Simulation summary

* AlMe2Cl adsorbed on a free monolayer of WSe2, intact molecule, surface coverage 0.66 nm^-2: r2SCAN+rVV10 shortest bond from adsorbate Al to surface Se 2.90 Å, largest change in Al-Cl bond length on adsorption 0.025 Å